Computed values

formula  case  method  remark  length of the Hf-F bond anchoring it to the surface prior to recoil [Å]  length of the Hf-O bond anchoring it to the surface prior to recoil [Å]  mean d_F-Hf to the surface prior to the kick [Å]  mean d_Hf-F within the group before the kick [Å]  net Bader charge on the group before the kick [e]  pre-kick Bader charge of the kicked Hf [e]
rearranged form of amorphous HfO2 with F, then modified (O replaced by 2 F: 2.5 per nm²)  recoil ejection of HfF4 from the surface, kick along the outward normal to the group HfF4 as a whole with ligands that it shared with its neighbours, which has 1 Hf-F, 1 Hf-O and 3 F-Hf bonds to the surface and whose Hf lies 1.86 Å below the highest atom, 1.19 nm² cell at 0 K  r²SCAN  a learned potential made the glass  2.17  1.95  2.14  2.04  -0.12  2.76